When CaAuF6 (#2) is calculated with r2SCAN, the mean Bader charge (Ca) is 1.73 e, the mean Bader charge (Au) is 1.91 e and the mean Bader charge (F) is -0.61 e.
When CaLaGaO4 (#62) is calculated with r2SCAN, the distance to the next valence band is 0.00 eV.
We ran r2SCAN+U+rVV10 on Fe2OsCl8 (#1) and found that its other spins edge below the valence band top is 0.22 eV and its other spins edge above the conduction band bottom is 2.08 eV.
We ran r2SCAN+rVV10 shifted to the HSE06 gap on Rb2BeMnS4 (#70) and found that its refractive index at 589 nm (along a) is 2.93, its refractive index at 589 nm (along b) is 1.82 and its refractive index at 589 nm (along c) is 1.73.
When Bi2ScO4I (#123) is calculated with HSE06, the calculated least direct gap is 2.91 eV, the calculated band gap with spin-orbit coupling is 1.88 eV and the calculated least direct gap with spin-orbit coupling is 2.15 eV.
When BaLaIn (#129) is calculated with r2SCAN, the resistivity times mean free path along worst axis is 352 ×10⁻¹⁶ Ω m².
We ran r2SCAN on Mg2Ir2PdZn5 (#127) and found that its electrons per atom (filled shells, Ir 5d) is 8.7, its band centre from the Fermi level (filled shells, Ir 5d) is -2.53 eV, its electrons per atom (filled shells, Pd 4d) is 9.6, its band centre from the Fermi level (filled shells, Pd 4d) is -3.05 eV, its electrons per atom (filled shells, Zn 3d) is 10 and its band centre from the Fermi level (filled shells, Zn 3d) is -7.50 eV.
When Cr2Ni5Ru (#71) is calculated with r2SCAN, the nearest neighbours (Cr–Ni) is 2.52 Å, the nearest neighbours (Cr–Ru) is 2.52 Å and the nearest neighbours (Ni–Ni) is 2.52 Å.